delta-Pd2Al3 [P-3m1], r2SCAN structure / r2SCAN / mean Fermi velocity 10.4 ×10⁵ m/s
EtI adsorbed on Mo(110), with half a layer of O in threefold hollows (2×1), coverage 0.89 per nm², intact / r2SCAN+rVV10 (remark: not checked against measurements) / adsorption energy (negative if bound) -0.99 eV